DFT results

Task: estimate the DFT (r2SCAN) result for W$_{2}$FeB$_{2}$ in #127.
Answer: plasma frequency ω$_{p}$ 4.20 eV, r.m.s. Fermi speed 4.51 ×10⁵ m/s, ρλ 13.3 ×10⁻¹⁶ Ω m², ħω_p,min 3.94 eV, maximum plasma frequency 4.33 eV and resistivity–mean free path product along the best axis 12.8 ×10⁻¹⁶ Ω m²